Computed values

- AlGeTe₃ (space group R3̄): r2SCAN shear modulus 14 GPa, Young's modulus 34 GPa
- MnPt2Se6 (space group C2/m): r2SCAN shear modulus 27 GPa, Young's modulus 71 GPa
- BaFe(PO₄)₂ (space group C2/m): r²SCAN+U shear modulus 36 GPa, Young's modulus 89 GPa
- Cd₃PI₃ (space group Cmc2₁): r2SCAN shear modulus 9 GPa, Young's modulus 24 GPa
- Mn₂ZnC (space group P6₃/mmc): r2SCAN shear modulus 98 GPa, Young's modulus 239 GPa
- Y₈P₃S₄ (space group C2/m): r2SCAN shear modulus 58 GPa, Young's modulus 142 GPa
- Y₂InSe (space group P6₃/mmc): r2SCAN shear modulus 34 GPa, Young's modulus 87 GPa
- Sr₃Fe₂O₅ (space group Immm): r²SCAN+U shear modulus 61 GPa, Young's modulus 154 GPa
- Zr2FeNi6 (space group C2/m): r2SCAN shear modulus 73 GPa, Young's modulus 193 GPa
- ScTi₄N₅ (space group C2/m): r2SCAN shear modulus 192 GPa, Young's modulus 468 GPa
- ruarsite (RuAsS) (space group P21/c): r²SCAN+rVV10 shear modulus 117 GPa, Young's modulus 285 GPa
- Bi₁₂GaO₂₀ (space group I23): r2SCAN shear modulus 29 GPa, Young's modulus 74 GPa